1. calcium antimonide (Ca2Sb) [I4/mmm, no. 139]: r2SCAN+rVV10 rigidity modulus 30 GPa, Young's modulus 72 GPa
2. Sc4GeTe3 [Cmmm]: r2SCAN rigidity modulus 43 GPa, Young's modulus 106 GPa
3. actinium palladium thorium telluride (Ac4Pd2ThTe8) [I-4, no. 82]: r2SCAN+rVV10 rigidity modulus 25 GPa, Young's modulus 66 GPa
4. LaPdZn intermetallic [Pnma, no. 62]: r2SCAN rigidity modulus 14 GPa, Young's modulus 41 GPa